interstitial O in amorphous InGaZnO4 of low density (5.24 g/cm³), at a site where it rests at charge 0 as a peroxide ion, with O bonded to In at 2.14 Å, In at 2.15 Å, and O bonded to Zn at 2.04 Å, In at 2.28 Å by DD-PBE0 (remark: a learned potential made the glass; not checked against measurements, and a related check on crystals missed; a single hole may be bound too weakly; one site in one model; includes a lasting rearrangement of the glass) => (2-/-) level's depth below the conduction band minimum 2.25 eV, (2-/-) level relative to the valence band maximum 1.47 eV